When Al$_3$Ga$_2$ (Immm) is calculated with DFT (PBEsol), the density of states N(E) averaged over approximately E$_F$ ± 0.2 eV is 0.388 states/eV per atom.